* MgPaI6 in C2/m: r²SCAN+rVV10 volume 40.5 Å³/atom
* TiPt5Si in P4/mmm: r2SCAN meta-GGA calculated band gap 0.00 eV